Task: estimate the HSE result for ZrRhNiCu [Pmmm] (+4.5% uniaxial strain along [001], other dimensions held) (remark: without LO-TO splitting).
Answer: highest zone-center phonon 205 cm-1

Q: What does SevenNet-0 (machine-learned potential) give for CuInSSe [I212121, No. 24] (remark: without LO-TO splitting)?
A: The highest zone-center phonon is 264 cm-1.

Q: What does GGA-PBEsol give for Au2AgNiIn2 [P-4m2, No. 115] (remark: without LO-TO splitting)?
A: The highest zone-center phonon is 177 cm-1.

Q: What does r²SCAN give for GaSb3As4 [P-3m1, No. 164] (remark: without LO-TO splitting)?
A: The highest zone-center phonon is 189 cm-1.